First-principles data

Compound & Case & Method & Remark & E(0/-1) − E$_{V}$, with E$_{V}$ of amorphous Al$_{2}$O$_{3}$ [eV] \\
\hline
V_O with added N near the a-Al$_{2}$O$_{3}$/a-SiO$_{2}$ interface & within non-crystalline Al$_{2}$O$_{3}$, 0.6 Å from interface no. 1 & TASK & one site in one model; includes a wider rearrangement of the stack; the same calculation in HSE06 missed its lab check & 2.62 \\